{"compound": "HfTaSeTe₃", "space_group": "Pm", "system": "ε_biax = +2% in the (001) plane", "method": "rVV10", "DOS near EF (about ±0.2 eV) [states/eV per atom]": 0.521, "strain energy [meV atom⁻¹]": 6.697, "mean in-plane stress σ∥ (positive = tensile) [GPa]": 1.776}
{"compound": "InGa₂B₂Sb₅", "space_group": "R3m", "method": "r2SCAN meta-GGA", "DOS near EF (about ±0.2 eV) [states/eV per atom]": 0.072}
{"compound": "intermetallic Co₄Ni₃Ir", "space_group": "P2/m", "method": "PBEsol+SOC", "DOS near EF (about ±0.2 eV) [states/eV per atom]": 1.196, "max. atomic spin moment ms [Bohr magnetons]": 1.754, "maximum on-site orbital magnetic moment (absolute value) [Bohr magnetons]": 0.081}
{"compound": "MnAu2Ag6", "space_group": "P-1", "system": "+2% uniaxial strain along [100]", "method": "vdW-DF-cx", "DOS near EF (about ±0.2 eV) [states/eV per atom]": 0.348, "spin polarization P close to the Fermi level [%]": -20.97, "max. atomic spin moment ms [Bohr magnetons]": 3.951}
{"compound": "intermetallic Sc₃TaSn₂", "space_group": "P3̄m1", "method": "revTPSS", "DOS near EF (about ±0.2 eV) [states/eV per atom]": 0.995}
{"compound": "rock-salt HgSe", "space_group": "Fm-3m", "method": "HSE12s", "DOS near EF (about ±0.2 eV) [states/eV per atom]": 0.418, "Fermi-surface average of vF [10⁵ m/s]": 5.949}
{"compound": "ZrPdNiAl", "space_group": "P-6m2", "method": "LAK", "DOS near EF (about ±0.2 eV) [states/eV per atom]": 0.621}
{"compound": "intermetallic Sc₄RhAu₂Ga", "space_group": "R3̄m", "system": "pressurized to 1.5 GPa", "method": "DFT (PBEsol)", "DOS near EF (about ±0.2 eV) [states/eV per atom]": 0.650}